HoCo2Si2 (I4/mmm), (105) surface, no spin; r2SCAN meta-GGA; γ_surf: 2.1 J m⁻²
MoHfN₂ (P6₃/mmc, hexagonal); r2SCAN meta-GGA; ρ: 11.60 g cm⁻³; crystal binding energy relative to isolated atoms: 6.36 eV per atom; density of states at the Fermi energy: 0.263 per eV per atom
Ag8MnHf4O4(PO4)7 (P1); r2SCAN meta-GGA; ρ: 5.33 g cm⁻³; energy above the convex hull of competing phases: 59 meV atom⁻¹; crystal binding energy relative to isolated atoms: 5.39 eV per atom
BiIn3S4 (Cc), interstitial Al; a hydrogen-like model (on r2SCAN+rVV10's band mass) (remark: a hydrogen-like estimate); defect donor level below the conduction band edge: 0.01 eV
CdPd₅S (P4/mmm, tetragonal); r2SCAN meta-GGA; ρ: 10.25 g cm⁻³; energy above the convex hull of competing phases: -15 meV atom⁻¹; crystal binding energy relative to isolated atoms: 3.84 eV per atom; density of states at the Fermi energy: 0.34 per eV per atom
K2MgMoO2(PO4)2 (P1); r2SCAN meta-GGA; formation enthalpy: -2.5 eV per atom
NbGdO₄ (C2/c, monoclinic); r2SCAN meta-GGA; V/N: 13 Å^3/atom
Er2HgS4 (Fd-3m); the study of doping limits (r2SCAN+rVV10, against HSE06's band edges); n-type doping limit (E_CBM − EF): -0.81 eV; Fermi-level limit for hole doping, measured upward from the top of the valence band: 0.48 eV
(112)-oriented GaAu₂Pd₅ surface (I4/mmm, tetragonal); r2SCAN meta-GGA; WF: 4.9 eV
BiF₄ (I4₁/amd, tetragonal); r2SCAN meta-GGA; shear modulus: 22 GPa; Young's modulus (Y): 59 GPa
Co₂As₂O₅ (P1̄, triclinic); r2SCAN+U; shear modulus: 28 GPa; Young's modulus (Y): 69 GPa
WRu₅Ca₂₄O₃₆ (P1̄, triclinic); r2SCAN meta-GGA; K0: 117 GPa
trirutile-type TiLi₂F₆; HSE06 hybrid DFT; computed electronic band gap: 6.9 eV
NaSbI4 (C2/m), (111) surface; r2SCAN+rVV10; γ_surf: 0.2 J m⁻²
(100)-oriented KSbO3-type Ir₃Bi₃O₁₁ surface; r2SCAN meta-GGA; r2SCAN-calculated energy of nondissociative adsorption of H₂: -0.79 eV
Rh₃Lu₂Ge (R3̄m, rhombohedral); r2SCAN meta-GGA; shear modulus: 63 GPa; Young's modulus (Y): 167 GPa
(010)-oriented TaThGe₂ surface (Pnma, orthorhombic); r2SCAN+rVV10; γ_surf: 1.5 J m⁻²
(110)-oriented SnPt₂Ca₂ surface (C2/c, monoclinic); r2SCAN+rVV10; WF: 2.5 eV
SnMg₇Sb₈F₄₀ (P1, triclinic); r2SCAN meta-GGA; shear modulus: 23 GPa; Young's modulus (Y): 58 GPa
(211)-oriented PdZr₂ surface (I4/mcm, tetragonal); r2SCAN+rVV10; WF: 4.0 eV
Zn₂CdS₃ (Cc, monoclinic), wavelength: 400; HSE06 with independent particles; electronic contribution to the relative permittivity from HSE06 bands at the independent-particle level: 4.99; HSE06 Abbe number: 14.6
CuC₃N₃H₄Br (P1̄, triclinic); r2SCAN+D4; magnetic moment per atom: 0.0 Bohr magnetons per atom
Ni₅CaSi₃ (Pnma, orthorhombic); r2SCAN meta-GGA; formation enthalpy: -0.6 eV per atom
HgB4O7 (Pmn21), (010) surface; r2SCAN meta-GGA; γ_surf: 0.9 J m⁻²